Compound	Space group	Case	Method	Remark	Result
barium orthostannate	-	(001) slab, roughly 13 Å in thickness, outermost Ba sites occupied by Pb	HSE06@PBE	-	calculated Eg (direct) 4.145 eV
wurtzite-stannite Cu2CdGeS4	Pmn21	Te substituting for S (site 2 of 3), 1 in 16	PW91	doubtful: it includes the strain energy of another functional's geometry	substitutional energy 1.18 eV
bismuth(III) telluride	-	nanosheet	r²SCAN	-	ionisation energy 5.65 eV
GST124	R3m	nanosheet, 2-layer slab	r2SCAN+rVV10	doubtful: so small a gap may close between the k-points	calculated Eg 0.05 eV
Li3Mg2	P-1	neutral Mg vacancy, 35-atom cell, Li-rich	PET-OMat-S (machine-learned potential)	-	E_f 0.59 eV
GaYO₃	R3̄c	-	PBE0@PBE	-	calculated Eg 6.02 eV
HgCdS₂(112̄0) slab	P3m1	film thickness 4.1 Å	vdW-DF-cx	-	ionisation energy 5.94 eV
ZrHf₂S₃Se₃	P3m1	Sb on the S site (Sb_{S}) (site 3 of 3), substituted fraction x = 1/12	PBE+D3(BJ)	-	substitutional energy 3.16 eV
tungsten disulphide	-	neutral vacancy on the W sublattice (V_{W}) in a sheet, in the sulfur-rich limit, using a cell of 36 atoms	PET-OMat-S (machine-learned potential)	-	E_f 3.29 eV
Zn₂BaAs₂(010) slab	Pnma	film thickness 4.2 Å	PET-OMat-S (machine-learned potential)	-	E_surf 0.48 J m⁻²
Zr₂GeSiO₈	I4̄	-	RPBE	doubtful: it includes the strain energy of another functional's geometry	ΔHf -2.54 eV atom⁻¹
SrBaCl₄(101) slab	P4/mmm	film thickness 12.3 Å	PBEsol+D3	-	ionisation energy 6.96 eV
NiAl	P213	(001) surface, 4.6 Å film	GGA-PBE	-	E_surf 1.76 J m⁻²
SnZrS₄	C2/m	nanosheet, 1-layer	LDA	doubtful: it includes the strain energy of another functional's geometry	ΔHf -0.97 eV atom⁻¹
Al₄N₃P	P3m1	-	rSCAN	-	average DOS within approximately ±0.4 eV of the Fermi level 0.049 states/eV per atom
thortveitite-type scandium pyrogermanate	-	-	GGA-PBE	-	ΔHf -2.52 eV atom⁻¹